DFT results

BaSbO$_{3}$ in C2/m, No. 12 | LDA (remark: doubtful: it includes the strain energy of another functional's geometry) | enthalpy of formation: -2.36 eV/atom
Mg$_{5}$Hg$_{2}$S$_{4}$Se$_{3}$ in R3m, No. 160, under biaxial strain of +3% in the (11$\bar{2}$0) plane | PET-MAD-S 1.6+D3(BJ) (machine-learned potential) | average volume per atom: 25.5 Å3/atom